Calculated properties

NbNiTe₅ (space group Cmcm), neutral missing nickel atom, Ni-rich | r2SCAN+rVV10 | defect formation energy: 1.5 eV
wurtzite GaN (space group P6₃mc), missing gallium atom paired with substitutional boron on the gallium site | r2SCAN (remark: B_Ga–v_Ga(+2) can rearrange into a lower defect; the host may rearrange around B_Ga–v_Ga(+2); B_Ga–v_Ga can rearrange into a lower defect) | binding energy (positive if they attract) (B_Ga(+1) + v_Ga(+1) → B_Ga–v_Ga(+2)): 0.41 eV
GeO₅Sc₂(110) slab (space group C2/c), outermost layer O, subsurface Ge | r2SCAN | outer atoms move out from slab middle (O): -0.19 Å
zinc-blende AsGa (space group F4̄3m), missing gallium atom paired with substitutional zinc on the gallium site | HSE06 (remark: Zn_Ga–v_Ga(0) can rearrange into a lower defect; the host may rearrange around Zn_Ga–v_Ga(0); Zn_Ga–v_Ga can rearrange into a lower defect; v_Ga can rearrange into a lower defect) | binding energy (positive if they attract) (Zn_Ga(-1) + v_Ga(0) + h⁺ → Zn_Ga–v_Ga(0)): 0.43 eV
Ba₁₀Bi₄O₃(001) slab (space group I4/mmm), outermost layer BaBi, subsurface Ba₂O and, on the other side, outermost layer Ba₂O, subsurface Bi | r2SCAN+rVV10 | mean surface energy: 0.46 J/m² | mean tensile surface stress averaged over directions: 0.8 N/m
BaCr₂O₁₄P₄(001) slab (space group P1̄), outermost layer O, subsurface PO, from the bulk band edges | r2SCAN+U | electron affinity: 5.5 eV
KAsOF4 (space group P21/c), (11-1) surface, ending in F (out of 3 F) over 2 F (out of 3 F) and O, from the bulk band edges | HSE06 | electron affinity: 3.3 eV
Mg₄N₄Ti (space group P1̄), magnesium on the titanium site | HSE06 | transition level above valence band (0/-1): 1.00 eV | transition level below conduction band (0/-1): 1.79 eV | transition level above valence band (-1/-2): 1.59 eV | transition level below conduction band (-1/-2): 1.20 eV
Ba₃O₉W₂ (space group R3̄c), substitutional chlorine on the oxygen site, atomic position 18e: 0.85, 0, 0.25 | r2SCAN with HSE06 band edges (remark: further charges may be stable) | transition level above valence band (+1/0): 3.91 eV | transition level below conduction band (+1/0): 1.10 eV
B₂O₅Sr₂(001) slab (space group P2₁/c), outermost layer O, subsurface O and B, from the bulk band edges | HSE06 | electron affinity: 0.7 eV
Al₄CdSSb₄(011̄20) slab (space group R3m), outermost layer Al₄Sb₄, subsurface CdS, from the bulk band edges | HSE06 | ionization potential: 5.1 eV
fluorite CaF₂, interstitial fluorine paired with a missing calcium atom | HSE06 (remark: the host may rearrange around v_Ca–F_i(+1); another spin is within 0.1 eV) | net spin moment (charge +1): 2 μB
AsCuSr (space group P6₃/mmc), missing strontium atom, under the most favorable growth conditions for the defect | r2SCAN with HSE06 band edges | formation energy with Fermi level in mid gap: 0.37 eV
Ba₄O₁₀Zr₃ (space group I4/mmm), missing oxygen atom, 4e site, x = 0, y = 0, z = 0.07, in the growth limit that most favours the defect | r2SCAN with HSE06 band edges (remark: further charges may be stable) | formation energy with Fermi level in mid gap: -1.92 eV
rhombohedral I₃Sb (space group R3̄), lithium at an interstitial site, in equilibrium with the competing phases the host would decompose into | r2SCAN+rVV10 with HSE06 band edges (remark: further charges may be stable) | formation energy with Fermi level at valence band top (charge +1): -1.09 eV | formation energy with Fermi level at valence band top (charge 0): 0.91 eV | formation energy with Fermi level at valence band top (charge -1): 3.73 eV
Ga₃Rh(010) slab (space group Cmcm), outermost layer Ga, subsurface 2 Ga | r2SCAN | tensile surface stress averaged over directions: 0.2 N/m
MgₓZn₁₋ₓSe (x = 0.622) (space group F4̄3m), randomly mixed alloy | r2SCAN+rVV10 | energy of formation: -1.2 eV per atom
GeO₅Sr₃ (space group P4/ncc), substitutional chlorine on the oxygen site, Wyckoff position 4c at (0.25, 0.25, 0.21) | r2SCAN with HSE06 band edges | unpaired electrons (charge +1): 0.00 | unpaired electrons (charge 0): 1 | unpaired electrons (charge -1): 0.00
Mg3(BO3)2 (space group Pnnm), F on O's site, site 8h at 0.2 0.7 0.36, in the growth that favours it most | r2SCAN with HSE06 band edges | formation energy with Fermi level in mid gap: 1.24 eV
SrCuSF (space group P4/nmm) | r2SCAN with HSE06 band edges | p type limit above valence band: -0.71 eV | n type limit below conduction band: 1.87 eV
SrPdIn (space group Pnma), (100) surface, ending in Sr over In | r2SCAN | tensile surface stress averaged over directions: 1.0 N/m
damiaoite (In₂Pt), (100) slab, outermost layer half a plane of In, subsurface Pt | r2SCAN | work function: 3.9 eV
Au₂Ga₂MgSr(101̄0) slab (space group P3̄m1), outermost layer half a plane of SrMg, subsurface AuGa | r2SCAN | work function: 3.3 eV
Au₂Ba₆Zn (space group Fmmm) | r2SCAN+rVV10 | states at Fermi level with spin-orbit coupling: 0.95 per eV per atom